Computed values

Crystal & Symmetry & Case & Functional & Remark & Result \\
\hline
(110) NiIrSi surface & F$\bar{4}$3m & 11.5 Å film & r²SCAN & - & DOS near E$_F$ (about ±0.2 eV) 0.549 states/eV per atom \\
Co$_3$IrRu$_3$ & P3m1 & - & LDA & doubtful & DOS near E$_F$ (about ±0.4 eV) 1.119 states/eV per atom; DOS spin polarization near E$_F$ -7.56 %; largest on-site spin moment 1.598 μB \\